According to r2SCAN+rVV10, the reaction Zn-O + NH3 → Zn-NH2 + H-O of one molecule with one Zn-O bond in ZnSnO3 (amorphous) (at one 1.96 Å bond picked for a low product, with the attacked Zn bonded to 4 O, and the leaving O to 3 Zn and 1 Sn at angles of 98°, 109° and 148° to the bond, with the molecule beside it, before it reacts) (remark: a learned potential made the glass; other bonds change too) has a Bader charge on Zn at the site of attack of 1.31 e, a leaving O Bader charge of -1.26 e, a net Bader charge on the reacting molecule's N of -1.36 e and an atoms-in-molecules (AIM) net charge of the transferred hydrogen of 0.49 e.